Formula & Symmetry & Theory & Free-carrier plasma frequency [eV] & Root-mean-square Fermi velocity [×10⁵ m/s] & ρ_0λ product [×10⁻¹⁶ Ω m²] & Minimum plasma energy ħω_p [eV] & Largest principal value of ω_p [eV] & Resistivity scaling figure of merit ρλ for the best axis [×10⁻¹⁶ Ω m²] \\
\hline
CaIn2As & No. 38 & r2SCAN+rVV10 & 4.92 & 8.20 & 18.0 & 3.39 & 5.72 & 14.7 \\
KCaPu2Br8 & P2/m & r2SCAN+U & 0.37 & 0.69 & 258 & 0.02 & 0.64 & 86.8 \\